crystal  space group  case  functional  remark  surface energy [J/m²]
monoclinic Ag1 Ga1 O8 S2  C2/m  (001) facet  r2SCAN  -  0.35
orthorhombic Au1 Pt6 Zn5  Immm  (121) facet  r2SCAN  -  1.63
tetragonal Fe7 Ga1  I4/mmm  (001) facet  r2SCAN  -  2.03
orthorhombic Ga1 O9 Ta3  Pmc2_1  (100) facet  r2SCAN  may be polar  1.65
orthorhombic Ni1 P1 V1  Pnma  (013) facet  r2SCAN  -  2.01
K2MoO4  C2/m  (20-1) surface  r2SCAN  -  0.25
triclinic La4 Mg1 O12 Ti3  P-1  (112) facet  r2SCAN  -  1.28
orthorhombic As1 Br2 Na5 Se4  Amm2  (031) facet  r2SCAN+rVV10  -  0.34